r2SCAN with HSE06 band edges predicts that a strontium-site vacancy (V_Sr) in strontium indate (Pnma) (remark: further charges may be stable) has a charge-state transition level (2-/-) referenced to the VBM of 1.18 eV and a charge-state transition level (2-/-) under the CBM of 2.28 eV.

r²SCAN gives the gallium–carbon complex (Ga_i–C_O) in beta-gallium oxide (C2/m) a charge-state transition level (+/3+) referenced to the VBM of 1.05 eV.

PBE0 predicts that C on Si's site next to interstitial K in alpha-quartz SiO2 (P3221) (remark: the host may rearrange around C_Si–K_i(-1)) has a charge-state transition level (-/0) referenced to the VBM of 6.23 eV.

HSE06 predicts that an iridium-site vacancy (V_Ir) in Ir2GaBiS6 (P2_1/m) (2e site (0.25, 0.25, 0.75)) (remark: further charges may be stable) has a charge-state transition level (-/+) referenced to the VBM of 0.24 eV, a charge-state transition level (-/+) under the CBM of 1.40 eV, a charge-state transition level (2-/-) referenced to the VBM of 0.36 eV, a charge-state transition level (2-/-) under the CBM of 1.28 eV, a charge-state transition level (3-/2-) referenced to the VBM of 0.46 eV and a charge-state transition level (3-/2-) under the CBM of 1.18 eV.

HSE06 predicts that a zinc-site vacancy (V_Zn) in ZnMgTe2 (P-4m2) (remark: further charges may be stable) has a charge-state transition level (0/2+) referenced to the VBM of 0.35 eV, a charge-state transition level (0/2+) under the CBM of 2.20 eV, a charge-state transition level (-/0) referenced to the VBM of 0.83 eV, a charge-state transition level (-/0) under the CBM of 1.72 eV, a charge-state transition level (2-/-) referenced to the VBM of 0.86 eV and a charge-state transition level (2-/-) under the CBM of 1.69 eV.

DD-RSH-CAM gives an interstitial hydrogen atom (H_i) in barium orthovanadate (R-3m) a charge-state transition level (0/+) referenced to the VBM of 4.03 eV and a charge-state transition level (0/+) under the CBM of 3.20 eV.

r2SCAN with HSE06 band edges predicts that Cd vacancy in CdZnS2 (P-4m2) (remark: further charges may be stable) has a charge-state transition level (0/2+) referenced to the VBM of 0.61 eV, a charge-state transition level (0/2+) under the CBM of 1.93 eV, a charge-state transition level (2-/-) referenced to the VBM of 1.18 eV and a charge-state transition level (2-/-) under the CBM of 1.36 eV.

r2SCAN with HSE06 band edges gives O on N's site in SrMgP3O2N5 (P21/c) (site 4e at 0.32 0.02 0.7) a charge-state transition level (-/+) referenced to the VBM of 3.23 eV and a charge-state transition level (-/+) under the CBM of 2.39 eV.

r2SCAN with HSE06 band edges gives gallium incorporated on the carbon sublattice (Ga_C) in 4H-silicon carbide (Wyck. 2b, frac. coords. 1/3 2/3 0.44) (remark: further charges may be stable) a charge-state transition level (2+/3+) referenced to the VBM of 0.13 eV, a charge-state transition level (2+/3+) under the CBM of 3.01 eV, a charge-state transition level (+/2+) referenced to the VBM of 0.73 eV, a charge-state transition level (+/2+) under the CBM of 2.42 eV, a charge-state transition level (0/+) referenced to the VBM of 1.32 eV and a charge-state transition level (0/+) under the CBM of 1.82 eV.

r2SCAN+rVV10 with HSE06 band edges predicts that a sulfur-on-tin antisite (S_Sn) in Sn2TeS3 (C2/m) (4i Wyckoff site with reduced coordinates (0.25, 0, 0.5)) (remark: further charges may be stable) has a charge-state transition level (0/2+) referenced to the VBM of 0.20 eV and a charge-state transition level (0/2+) under the CBM of 0.85 eV.

r2SCAN with HSE06 band edges predicts that an yttrium-site vacancy (V_Y) in 2H-CuYO2 (P6_3/mmc) (remark: further charges may be stable) has a charge-state transition level (3-/2-) referenced to the VBM of 1.60 eV and a charge-state transition level (3-/2-) under the CBM of 2.35 eV.

r2SCAN+rVV10 with HSE06 band edges gives indium incorporated on the cadmium sublattice (In_Cd) in stannite SnCdAg2S4 a charge-state transition level (0/+) referenced to the VBM of 1.29 eV and a charge-state transition level (0/+) under the CBM of 0.02 eV.

DD-RSH-CAM predicts that interstitial H in CuAu-ordered InAlAs2 (P-4m2) has a charge-state transition level (-/+) referenced to the VBM of 1.01 eV and a charge-state transition level (-/+) under the CBM of 0.67 eV.

HSE06 predicts that lithium incorporated on the cadmium sublattice (Li_Cd) in CdKSb (P4/nmm) has a charge-state transition level (-/0) referenced to the VBM of 0.03 eV and a charge-state transition level (-/0) under the CBM of 0.34 eV.

HSE06 gives the tungsten–magnesium complex (W_Hf–Mg_Hf) in HZO (Pc) (ordered alloy structure) (remark: the host may rearrange around Mg_Hf–W_Hf(+3); the host may rearrange around Mg_Hf–W_Hf(+2)) a charge-state transition level (2+/3+) referenced to the VBM of 0.57 eV and a charge-state transition level (2+/3+) under the CBM of 5.01 eV.

DD-RSH-CAM gives a phosphorus-site vacancy (V_P) in cadmium silicon phosphide (I-42d) (remark: further charges may be stable) a charge-state transition level (+/3+) referenced to the VBM of 0.30 eV, a charge-state transition level (+/3+) under the CBM of 1.74 eV, a charge-state transition level (0/+) referenced to the VBM of 0.82 eV, a charge-state transition level (0/+) under the CBM of 1.22 eV, a charge-state transition level (-/0) referenced to the VBM of 1.07 eV and a charge-state transition level (-/0) under the CBM of 0.98 eV.

r2SCAN+rVV10 with HSE06 band edges predicts that magnesium incorporated on the scandium sublattice (Mg_Sc) in spinel Sc2CdSe4 has a charge-state transition level (-/0) referenced to the VBM of 0.04 eV and a charge-state transition level (-/0) under the CBM of 1.31 eV.

HSE06 predicts that the hafnium–fluorine complex (Hf_Al–F_O) in alpha-alumina (R-3c) (remark: some electrons of F_O–Hf_Al(-3) may be the host's own; some electrons of F_O–Hf_Al(-4) may be the host's own) has a charge-state transition level (4-/3-) referenced to the VBM of 7.95 eV and a charge-state transition level (4-/3-) under the CBM of 0.15 eV.

DD-RSH-CAM predicts that K on Ba's site in BaTi4O9 (Pmmn) has a charge-state transition level (2+/3+) referenced to the VBM of 0.34 eV and a charge-state transition level (2+/3+) under the CBM of 5.34 eV.

r2SCAN with HSE06 band edges gives tin incorporated on the indium sublattice (Sn_In) in In2BaO4 (P2_1/c) (4e site (0.08, 0.24, 0.19)) a charge-state transition level (0/+) referenced to the VBM of 2.70 eV and a charge-state transition level (0/+) under the CBM of 0.01 eV.

r2SCAN with HSE06 band edges predicts that an interstitial lithium atom (Li_i) in orthorhombic dicalcium stannide has a charge-state transition level (0/+) referenced to the VBM of 0.39 eV and a charge-state transition level (0/+) under the CBM of 0.01 eV.

HSE06 gives fluorine incorporated on the oxygen sublattice (F_O) in Zn2BaSi2O7 (Cmcm) (Wyck. 16h, x/a = 0.13, y/b = 0.31, z/c = 0.54) a charge-state transition level (-/+) referenced to the VBM of 4.53 eV and a charge-state transition level (-/+) under the CBM of 0.74 eV.

HSE06 predicts that La on Zr's site next to Nb on Zr's site in monoclinic ZrO2 (P21/c) has a charge-state transition level (0/+) referenced to the VBM of 0.64 eV, a charge-state transition level (0/+) under the CBM of 4.57 eV, a charge-state transition level (-/0) referenced to the VBM of 4.00 eV, a charge-state transition level (-/0) under the CBM of 1.21 eV, a charge-state transition level (2-/-) referenced to the VBM of 4.61 eV and a charge-state transition level (2-/-) under the CBM of 0.59 eV.

HSE06 gives a zinc-on-tin antisite (Zn_Sn) in stannite-type silver zinc tin sulfide (remark: further charges may be stable) a charge-state transition level (-/0) referenced to the VBM of 0.25 eV, a charge-state transition level (-/0) under the CBM of 1.09 eV, a charge-state transition level (2-/-) referenced to the VBM of 0.75 eV and a charge-state transition level (2-/-) under the CBM of 0.59 eV.

r2SCAN with HSE06 band edges predicts that interstitial H in Ca2ZrO4 (Pbam) has a charge-state transition level (-/+) referenced to the VBM of 3.53 eV and a charge-state transition level (-/+) under the CBM of 1.93 eV.

HSE06 predicts that Gd on Li's site in LiBO2 (I-42d) (remark: 4f levels left out) has a charge-state transition level (3-/2-) referenced to the VBM of 8.62 eV, a charge-state transition level (3-/2-) under the CBM of 0.59 eV, a charge-state transition level (4-/3-) referenced to the VBM of 8.91 eV and a charge-state transition level (4-/3-) under the CBM of 0.30 eV.

r2SCAN with HSE06 band edges predicts that carbon incorporated on the oxygen sublattice (C_O) in NbCuO3 (C2/m) (4i Wyckoff site with reduced coordinates (0.13, 0, 0.44)) (remark: further charges may be stable) has a charge-state transition level (3+/4+) referenced to the VBM of 0.73 eV, a charge-state transition level (3+/4+) under the CBM of 1.47 eV, a charge-state transition level (2+/3+) referenced to the VBM of 0.97 eV, a charge-state transition level (2+/3+) under the CBM of 1.24 eV, a charge-state transition level (2-/2+) referenced to the VBM of 0.99 eV and a charge-state transition level (2-/2+) under the CBM of 1.21 eV.

r2SCAN with HSE06 band edges gives magnesium incorporated on the gallium sublattice (Mg_Ga) in Ga2CuAsS2 (I-4m2) a charge-state transition level (-/0) referenced to the VBM of 0.07 eV and a charge-state transition level (-/0) under the CBM of 1.09 eV.

HSE06 predicts that aluminum incorporated on the silicon sublattice (Al_Si) in ScBaRbSi3O9 (P2_1/c) (4e site (0.25, 0.75, 0.82)) (remark: further charges may be stable) has a charge-state transition level (-/0) referenced to the VBM of 1.21 eV and a charge-state transition level (-/0) under the CBM of 5.30 eV.

r2SCAN+rVV10 with HSE06 band edges predicts that a sulfur-on-molybdenum antisite (S_Mo) in 2H-molybdenum disulfide has a charge-state transition level (-/0) referenced to the VBM of 0.80 eV, a charge-state transition level (-/0) under the CBM of 0.68 eV, a charge-state transition level (2-/-) referenced to the VBM of 1.41 eV and a charge-state transition level (2-/-) under the CBM of 0.07 eV.

HSE06 predicts that an interstitial hydrogen atom (H_i) in Ca8AsP3I4 (R-3m) has a charge-state transition level (-/+) referenced to the VBM of 1.47 eV and a charge-state transition level (-/+) under the CBM of 0.80 eV.

HSE06 predicts that Nb on Ti's site next to interstitial H in rutile TiO2 (P42/mnm) (remark: sensitive to the host's soft mode) has a charge-state transition level (0/2+) referenced to the VBM of 3.17 eV and a charge-state transition level (0/2+) under the CBM of 0.21 eV.